With r²SCAN, we obtain for Hg₂CeF₈ (I4̄2m, tetragonal) a Vzz at the Ce nucleus of 5.83 ×10²¹ V/m² and a Ce-site field-gradient asymmetry parameter of 0.00.
With r²SCAN+rVV10, we obtain for InZn₂Sb₂ (I4/mmm, tetragonal) a Vzz at the Zn nucleus of -1.07 ×10²¹ V/m², a Zn-site field-gradient asymmetry parameter of 0.00, a size of the Zn NMR quadrupolar coupling CQ of 3.15 MHz, a highest Zn NQR frequency of 0.944 MHz, a Vzz at the In nucleus of 0.89 ×10²¹ V/m² and an In-site field-gradient asymmetry parameter of 0.00.
Calculations on Ni₁₀YSr (Pmmm, orthorhombic) with r²SCAN yield a Vzz at the Sr nucleus of 4.95 ×10²¹ V/m², a Sr-site field-gradient asymmetry parameter of 0.04, a size of the Sr NMR quadrupolar coupling CQ of 36.5 MHz, a highest Sr NQR frequency of 6.08 MHz, a Vzz at the Y nucleus of 6.61 ×10²¹ V/m² and an Y-site field-gradient asymmetry parameter of 0.07.
With r²SCAN+rVV10, we obtain for Cu₂AgCsCl₄ (I222, orthorhombic) a Vzz at the Cs nucleus of 5.27 ×10²¹ V/m², a Cs-site field-gradient asymmetry parameter of 0.06, a size of the Cs NMR quadrupolar coupling CQ of 0.437 MHz, a highest Cs NQR frequency of 0.094 MHz, a Vzz at the Ag nucleus of -1.87 ×10²¹ V/m² and an Ag-site field-gradient asymmetry parameter of 0.98.
Calculations on RuPbCl₆ (C2/m, monoclinic) with r²SCAN+rVV10 yield a Vzz at the Pb nucleus of -18.9 ×10²¹ V/m², a Pb-site field-gradient asymmetry parameter of 0.19, a Vzz at the Ru nucleus of 15.7 ×10²¹ V/m², a Ru-site field-gradient asymmetry parameter of 0.87, a size of the Ru NMR quadrupolar coupling CQ of 174 MHz and a highest Ru NQR frequency of 47.1 MHz.
Calculations on Y6Se2S3 (R-3m) with r²SCAN yield a Vzz at the Se nucleus of 2.06 ×10²¹ V/m² and a Se-site field-gradient asymmetry parameter of 0.00.
Calculations on Am₂O₂Br (C2/m, monoclinic) with r²SCAN yield a Vzz at the Br nucleus of 2.26 ×10²¹ V/m², a Br-site field-gradient asymmetry parameter of 0.29, a size of the Br NMR quadrupolar coupling CQ of 16.8 MHz and a highest Br NQR frequency of 8.54 MHz.
Calculations on YLaS₂ (R3̄m, rhombohedral) with r²SCAN yield a Vzz at the S nucleus of -0.04 ×10²¹ V/m².
With r²SCAN+rVV10, we obtain for Ta₂TeS₃ (Imm2, orthorhombic) a Vzz at the Te nucleus of 28.1 ×10²¹ V/m² and a Te-site field-gradient asymmetry parameter of 0.23.
With r²SCAN, we obtain for Hf3Ru4Zn (P4/mmm) a Vzz at the Zn nucleus of -0.56 ×10²¹ V/m², a Zn-site field-gradient asymmetry parameter of 0.00, a size of the Zn NMR quadrupolar coupling CQ of 1.65 MHz and a highest Zn NQR frequency of 0.496 MHz.
Calculations on Mn₂TiAs₄ (C2/m, monoclinic) with r²SCAN yield a Vzz at the Ti nucleus of -3.13 ×10²¹ V/m², a Ti-site field-gradient asymmetry parameter of 0.42, a size of the Ti NMR quadrupolar coupling CQ of 18.7 MHz, a highest Ti NQR frequency of 3.94 MHz, a Vzz at the Mn nucleus of -2.64 ×10²¹ V/m² and a Mn-site field-gradient asymmetry parameter of 0.15.
With r²SCAN, we obtain for LaPt2Ge3 (I4/mmm) a Vzz at the La nucleus of 0.58 ×10²¹ V/m², a La-site field-gradient asymmetry parameter of 0.00, a size of the La NMR quadrupolar coupling CQ of 2.91 MHz and a highest La NQR frequency of 0.623 MHz.